- Co2SnAs (P21/c), (011) surface: r2SCAN+rVV10 γ_surf 1.48 J/m²
- Fe2Co4Pt9Al (P4/mmm), (113) surface: r2SCAN γ_surf 2.00 J/m²
- Re3Ir (P63/mmc), (0001) surface: r2SCAN γ_surf 3.01 J/m²
- NbInZn2N4 (102) (I-42m): r2SCAN+rVV10 γ_surf 1.94 J/m²